r²SCAN+rVV10 predicts that AlMeCl2 adsorbed on fluorinated monoclinic HfO2(-111), with 18.3 F per nm² (coverage 0.76 per nm², intact) (remark: not checked against measurements; counts from the monomer, though the vapour can be largely dimers; the surface is metastable, as it has a lower form; a bond of the surface opens) has an electronic adsorption energy ΔE_ads, exothermic negative of -1.53 eV. ωB97M-V//ωB97X-D3(BJ) gives the gas-phase dissociation Fe(allyl)⁻ → Fe + allyl⁻ (remark: not checked against measurements) a 0 K dissociation energy of 1.51 eV. HSE predicts that the point defect Ir_i in alpha-quartz silica (P3221) (charge +1, spin 1, about C2 symmetry, nucleus: O with 2 Si at 1.61 to 1.62 Å, 3.59 Å from the atom with the most spin, mean of 2 alike) has a ¹⁷O HFC principal value Aii (lowest in magnitude) of -0.41 MHz, a principal component of A(¹⁷O) with the second-largest magnitude of -0.42 MHz, a largest-magnitude principal value of the ¹⁷O hyperfine tensor of -1.34 MHz and a core-polarisation term of the isotropic ¹⁷O HFCC of 0.06 MHz. PBEsol on r²SCAN+rVV10 geometries gives W_Ti at the 180° domain wall parallel to (100) in the tetragonal phase of PbTiO3 (with a and b clamped to SrTiO3, charge +2, defect at (0.5, 0.5, 0.5) of the non-polar parent's cell, one defect per 65 Å² of wall, wall moving held flat) (remark: not checked against measurements) a domain-wall motion barrier without the defect, for the same wall area of 0.317 eV. PBE0-D3(BJ)//ωB97X-D3(BJ) predicts that the gas-phase ion-pair formation e⁻ + GaEtCl → GaEt⁺ + Cl⁻ + e⁻ (remark: not checked against measurements) has a thermodynamic threshold (T = 0 K) of 6.86 eV. r²SCAN predicts that a 180° ferroelectric domain wall lying in the (21-30) plane of wurtzite ZnSe (an IDB* with a kink every 2½ cells, whose step moves those kinks) (remark: not checked against measurements) has a domain wall formation energy per unit area of 155.2 mJ/m², an areal energy barrier for rigid domain-wall motion by one step of 80.7 mJ/m² and a ΔP across the domain wall of 115.3 μC/cm². PBEsol ΔSCF on r²SCAN+rVV10 geometries predicts that a Cl atom (in CH3AlCl; bonded to Al; accepting 3 H bonds from N) of the adsorbed product of the step N-H* + AlMe2Cl → N-AlMeCl* + CH4 on Si3N4(0001) (β phase, NH2: 6.0 nm⁻², NH: 6.0 nm⁻²) (coverage 0.67 per nm²) (remark: not checked against measurements; the product may have lower forms) has a core-level Cl 2p3/2 binding-energy shift (relative to Cl bonded to Al in gaseous AlMe2Cl) of -2.68 eV. rev-vdW-DF2 gives SiH3F adsorbed on Si-terminated TaSi2(10-12) (remark: some starts fell apart, so it may be short-lived) a minimum Si-Si bond length between adsorbate and surface of 2.63 angstrom, a shortest Si-Ta distance (adsorbate Si, surface Ta) of 2.70 angstrom, a shortest H-Ta distance (adsorbate H, surface Ta) of 1.89 angstrom, an intra-adsorbate F–Si bond length of 1.63 angstrom and a r_max(Si–H), adsorbate-internal bonds of 1.70 angstrom. LAK on r²SCAN geometries gives an O atom (bonded to 3 Ga; 3.72 Å from the defect) at interstitial H (charge -1; as a hydroxyl; nearest metals Ga at 2.4 Å, Ga at 2.4 Å, Ga at 2.8 Å, Ga at 3.2 Å and Ga at 3.4 Å) in amorphous Ga2O3 (a-Ga2O3) (remark: such values missed their lab check; a learned potential made the glass; metals trap two of the electrons, and in HSE06 such forms are almost never as stable as charge +1; includes a lasting rearrangement of the glass; the sign means little, as η is near 1) a ¹⁷O quadrupolar coupling constant C_Q of 2.73 MHz. transition-state theory on r²SCAN+rVV10 gives the reaction Ru(EtCp)2 → C14H17Ru* + H* (by C-H scission; Ru(EtCp)2 = bis(ethylcyclopentadienyl)ruthenium) at a full inhibitor layer of benzotriazole (bound by benzotriazole → C6H5N3*; 1.9 per nm²) on clean Ru(0001) surface (1.57 nm² cell, gas at 10 Pa) (remark: not checked against measurements; assumes that the H is carried off; with estimated vibrations) a log10 of the net rate per site in s⁻¹ at 150 °C, ignoring competing reactions of 4.2, a log10 of the net rate per site in s⁻¹ at 250 °C, ignoring competing reactions of 4.1 and a log10 of the net rate per site in s⁻¹ at 350 °C, ignoring competing reactions of 4.1. RPBE on r²SCAN geometries gives Ge interstitial migration in cobalt disilicide (Fm-3m) (remark: not checked against measurements; a lower, disordered structure isn't counted) a 3D migration barrier of 2.65 eV and a transition-state solution energy of Ge, highest saddle, vs. elemental bulk Ge of 4.62 eV. a mean-field microkinetic model on rev-vdW-DF2 (worse than guessing on published processes) gives Mo(110) surface under thermal ALD of Mo with MoO2F2, CH3CH2I and H2 supplied in turn (doses: 10 Pa for 2 s then 100 Pa for 10 s then 100 Pa for 10 s, with 5 s purges) (remark: this model missed its lab check; saturation is unsure, as dense layers rebuild the surface; no growth of Mo, with solid MoO2 favoured; that may be false, as this functional puts deposition too far uphill) a net Mo atom uptake per ALD cycle at 300 °C of 0.00 atoms/nm². r²SCAN+rVV10 predicts that the reaction [CH3O3S]* + Hf(NMe2)4 → NMe2* + [CH3O3S]Hf(NMe2)3* (Hf(NMe2)4 = tetrakis(dimethylamido)hafnium) at a full inhibitor layer of methanesulfonic acid (bound by MeSO3H → CH3SO3* + ½ H2; 6.1 per nm²), less one molecule per cell, on clean W(110) surface (1.48 nm² cell) (remark: not checked against measurements) has an energy of the adsorbed products relative to the separated reactants of 0.58 eV. rev-vdW-DF2 gives AlH3Cl(ads) → AlH2Cl(ads) + H(ads) on Al-terminated RuAl(100) (remark: this method puts whole depositions too far uphill) a reaction energy for separately adsorbed reactants and products of 0.57 eV. r²SCAN+rVV10//rev-vdW-DF2 predicts that the reaction MoCl3* → MoCl2* + Cl* on Mo/Si-terminated tetragonal MoSi2(110) (remark: this method puts whole depositions too far uphill) has a reaction energy for separately adsorbed reactants and products of 0.03 eV. PBE0-D4//rev-vdW-DF2 gives solid Zr(C15H39N4Si3)(NHtBu) (C15H39N4Si3 has SMILES C[Si](C)(C)[N-]CCN(CC[N-][Si](C)(C)C)CC[N-][Si](C)(C)C) (molecular crystal, space group Cc, 2 formula units per primitive cell, an ordered model of a disordered crystal) (remark: the same calculation in rev-vdW-DF2 missed its lab check on differences between like compounds) a magnitude of the static lattice energy (vibrations neglected) of 115.8 kJ mol⁻¹, a ΔH_sub(298 K) estimated as ΔE_static − 2RT of 110.9 kJ mol⁻¹ and a dispersion component (D4) of the static energy of sublimation of 141.9 kJ mol⁻¹. ωB97M-V/SMD//B3LYP-D4 gives aqueous Si-O scission with HF as the etching species (Si(OSiH3)F2-OSiH3 cluster for SiO2) (3 further explicit waters, etchant at 1 mol/L, associative path) (remark: this method missed its lab check) a ΔE‡_elec(gas) contribution to ΔG‡ (25 °C) of -8.7 kJ mol⁻¹, a continuum solvation contribution to ΔG‡ at 25 °C of -9.1 kJ mol⁻¹, a ΔZPVE term in ΔG‡ (25 °C) of 6.8 kJ mol⁻¹, a thermal enthalpy contribution to the Gibbs free energy of activation at 25 °C of 1.4 kJ mol⁻¹ and a −TΔ‡S (25 °C) of 51.7 kJ mol⁻¹. PBEsol ΔSCF on r²SCAN geometries gives the F_O–Ga_In complex in bixbyite indium(III) oxide (Ia-3) (charge +1, on the In site with 6 O at 2.13 to 2.23 Å, atom: F with 3 In at 2.18 to 2.28 Å, 1 Ga at 2.66 Å and 4 O at 2.71 to 2.80 Å, part of the defect) (remark: such values missed their lab check, which had only other elements) a F 1s XPS chemical shift vs. F on the O site (q = +1) of -0.20 eV. r²SCAN predicts that the Mo-F pair (Mo on Cu's site and F on Cu's site) in Cu (Fm-3m) (108-site supercell, 4.58 Å apart, on lattice sites 4.37 Å apart, sharing no host neighbours) (remark: this method missed its lab check on indium's pairs in Cu and Ag) has a binding energy (positive for attraction) of 0.072 eV. r²SCAN predicts that an O atom (bonded to 2 In and 2 Zn; 3.79 Å from the defect) at interstitial H (charge +1; as a hydroxyl; nearest metals Ga at 2.3 Å, Zn at 2.4 Å, Ga at 2.5 Å, Ga at 2.9 Å and In at 3.3 Å) in a-In–Ga–Zn–O with cation ratio In:Ga:Zn = 2:1:2 (remark: such values missed their lab check; a learned potential made the glass; includes a lasting rearrangement of the glass) has a ¹⁷O quadrupolar coupling constant C_Q of -2.38 MHz and an electric field gradient asymmetry parameter of 0.14. ωB97M-V//ωB97X-D3(BJ) predicts that the dipolar dissociation (DD) channel e⁻ + PCl2Br → Br⁻ + [PCl2]⁺ + e⁻ (gas phase) (remark: not checked against measurements) has a thermodynamic threshold (T = 0 K) of 7.84 eV. transition-state theory with Eckart tunneling on ωB97M-V//ωB97X-D3(BJ) (ωB97X-V for some structures) predicts that the gas-phase oxidative addition Ru(PhEt) + H2O → RuH(PhEt)(OH) (PhEt: ethylbenzene) (remark: this method missed its lab check on rates; needs a change of spin, so may be far slower; may be far slower at low pressure) has a log10 k_HPL (singlet pathway, T = 100 °C, k in cm³/molecule/s) of -18.2, a log10 k_HPL (singlet pathway, T = 200 °C, k in cm³/molecule/s) of -17.3, a log10 k_HPL (singlet pathway, T = 300 °C, k in cm³/molecule/s) of -16.7 and a log10 k_HPL (singlet pathway, T = 400 °C, k in cm³/molecule/s) of -16.3. r²SCAN gives InP (F-43m) with Sn on 6.25% of the In sites (1.2×10²¹ cm⁻³) (periodic array of neutral dopants, at the undoped r2SCAN+rVV10 lattice, site symmetry -43m) (remark: not checked against measurements) an interatomic distance from Sn averaged over its first nearest neighbors (1NN) of 2.589 angstrom, a Sn off-center displacement of 0.00 angstrom and an average first-nearest-neighbor (1NN) distance at the host site prior to substitution of 2.549 angstrom. r²SCAN predicts that an N dangling bond (backed by three Si) with added H near the interface of Si3N4 on Si(111) (5.1 Å into the amorphous Si3N4 from interface 1) (remark: one site in one model; this method missed its lab check) has a N–H bond length in charge state 0 of 1.026 angstrom, a harmonic-approximation N-H stretch wavenumber ν̃ at q = 0 of 3312 cm-1, an anharmonic ν(N-H), q = 0 of 3120 cm-1, a harmonic N-D bond-stretching wavenumber, charge state q = 0 of 2420 cm-1 and an anharmonic fundamental N–²H stretch wavenumber, charge state 0 of 2318 cm-1.